Computed values

Within vdW-DF-C09, Ba6NO3F2 (space group C2/m, monoclinic) (remark: doubtful: it includes the strain energy of another functional's geometry) is found to have an E_f of -2.70 eV atom⁻¹. the vanadium germanide V7Ge (space group I4/mmm, tetragonal) was studied in PET-MAD-S 1.6 (machine-learned potential), where its E_f equals -0.16 eV atom⁻¹. Within HSE06, Zr5NbB4C (space group C2/m, monoclinic) is found to have an E_f of -0.59 eV atom⁻¹. Within PBEsol, Ca4Mg2As2BiSb (space group Cm, monoclinic) is found to have an E_f of -0.95 eV atom⁻¹. Within r²SCAN+SOC, the hafnium zirconium gallium silicide HfZr3GaSi (space group C2, monoclinic) is found to have an E_f of -0.67 eV atom⁻¹. intermetallic Ti8Mo4NiRh3 (space group Pm-3m, cubic) was studied in PET-OMat-S (machine-learned potential), where its E_f equals -0.45 eV atom⁻¹. Within OFR2, AgTeSe4 (space group P2/c, monoclinic) (remark: doubtful: it includes the strain energy of another functional's geometry) is found to have an E_f of 0.07 eV atom⁻¹. ordered Hf0.25Zr0.75N (space group C2/m, monoclinic) was studied in LAK (remark: doubtful: it includes the strain energy of another functional's geometry), where its E_f equals -1.83 eV atom⁻¹. Within LDA, a two-dimensional crystal of tantalum nickel telluride TaNi2Te3 (space group P21/m, monoclinic) (thickness 1 layer) (remark: doubtful: it includes the strain energy of another functional's geometry) is found to have an E_f of -0.18 eV atom⁻¹. Within LDA, TaNb6C2N5 (space group P-6m2) (remark: doubtful: it includes the strain energy of another functional's geometry) is found to have an E_f of -1.22 eV atom⁻¹. Hf7TiTa4Fe4 (space group C2/m) was studied in r2SCAN, where its E_f equals 0.02 eV atom⁻¹. the zinc molybdenum oxide Zn3Mo2O9 (space group P21/m, monoclinic) was studied in HSE06 (remark: doubtful: it includes the strain energy of another functional's geometry), where its E_f equals -1.83 eV atom⁻¹. Within r2SCAN, IrAgAuZn6 (space group Cm) is found to have an E_f of -0.19 eV atom⁻¹. Within PET-OMat-S (machine-learned potential), Co4Ni8Cu (space group C2/m) is found to have an E_f of 0.02 eV atom⁻¹. Within MACE-MPA-0+D3(BJ) (machine-learned potential), Sc8Se6Te3S3 (space group P2/m, monoclinic) is found to have an E_f of -1.61 eV atom⁻¹. Hf3Ru3Ge2Si (space group P-62m, hexagonal) was studied in PBEsol, where its E_f equals -0.89 eV atom⁻¹.